First-principles data

DFT-r2SCAN run on Ta₂CoRu₅B₂ (P4/mbm) finished: on-site magnetic moment m_Co = 2.36 Bohr magnetons
r²SCAN+rVV10 run on C8H12FeKN8 (C2/c) finished: on-site magnetic moment m_Fe = 0.87 Bohr magnetons
r²SCAN+U+rVV10 run on V(BF₄)₂ (C2/m) finished: on-site magnetic moment m_V = 2.30 Bohr magnetons
r²SCAN+rVV10 run on BaEuAsI (R3m) finished: on-site magnetic moment m_Eu = 6.85 Bohr magnetons, on-site magnetic moment m_As = -0.06 Bohr magnetons